Within HSE06-D3(BJ)//r2SCAN+rVV10, the etch step (*Si)2(*SiCl)SiCl + HCl(g) → (*Si)(*SiCl)SiCl2 + *SiH (HCl breaking the Si-Si back bond; biaxially strained by -2%) on (2×1)-reconstructed Si(100) surface with each dimer atom capped by a single Cl (simulation cell of 1.14 nm²) (remark: not checked against measurements) is found to have an adsorption energy ΔE_ads of the unreacted species (more negative = more strongly bound) of -0.16 eV and a product energy relative to the separated reactants of 0.35 eV.
Within ωB97M-V//r2SCAN+rVV10 with a CCSD(T) cluster correction, the etch step (*O)3Si(OH) + HCl(g) → (*O)3SiCl + H2O(g) (HCl replacing OH) on amorphous SiO2 surface with 4.1 OH nm⁻² (site with one Si atom initially bonded to four O atoms (1.59, 1.61, 1.64, 1.65 Å), 1.45 nm² surface cell) (remark: not checked against measurements; one patch of a glass that a learned potential made; one site of one small amorphous model; the surface is metastable, as it has a lower form) is found to have an adsorption energy E_ads prior to reaction, with negative values for exothermic adsorption of -0.39 eV, an energy of reaction between the separated reactants and the separated products of 0.49 eV, a reaction energy from the separated reactants to the adsorbed products, before desorption of 0.28 eV and a desorption energy of the volatile product of 0.21 eV.